Simulation summary

Calculations on CuHg2GaSe4 [I-4] with GGA-PBEsol yield a lowest ω$_{opt}$(Γ) (< 0 if imaginary) of 29.70 cm^-1.